Calculated properties

## lautite (CuAsS) [Pnma]
vdW-DF-cx results
electronic DOS in a window of about ±0.4 eV centered on the Fermi energy: 0.086 states/eV per atom

## tetragonal Pt5Ba2Si [I4mm]
MS1 results
electronic DOS in a window of about ±0.4 eV centered on the Fermi energy: 0.363 states/eV per atom

## cubic Al3Fe2Si [Fd-3m], Co-for-Si substitution (CoSi), 1/4 substitution
r2SCAN results
remark: doubtful
electronic DOS in a window of about ±0.4 eV centered on the Fermi energy: 0.548 states/eV per atom
electron spin polarization in an energy window around E_F: -30.66 %
total spin moment per cell: 10.4 μB
maximum spin magnetic moment on a single atom: 1.900 μB

## trigonal BaSi2 [P-3m1], Sc-for-Ba substitution (ScBa), 11.1% Sc substitution
PBEsol results
electronic DOS in a window of about ±0.4 eV centered on the Fermi energy: 0.336 states/eV per atom

## monoclinic Sn3In2AlIr4 [P2/m]
HSE06 results
electronic DOS in a window of about ±0.4 eV centered on the Fermi energy: 0.261 states/eV per atom
energy relative to the composition-weighted average of Ir4In3Sn3 and Ir4Al3Sn3 in their P2/m forms: -22.13 meV/atom

## tetragonal AlPdPt2 [P4/mbm], Ir-for-Pt substitution (IrPt), 1/16 substitution
r2SCAN results
electronic DOS in a window of about ±0.4 eV centered on the Fermi energy: 0.528 states/eV per atom

## orthorhombic Ti4Sr4O11 [Pmm2]
PBEsol results
electronic DOS in a window of about ±0.4 eV centered on the Fermi energy: 0.288 states/eV per atom
electron spin polarization in an energy window around E_F: 7.23 %
maximum spin magnetic moment on a single atom: 0.170 μB

## orthorhombic Al3Au2IrZrHf2 [Amm2], neutral Hf antisite on the Al site (HfAl) (site 2 of 2), 36 atoms/cell
rev-vdW-DF2 results
electronic DOS in a window of about ±0.4 eV centered on the Fermi energy: 0.529 states/eV per atom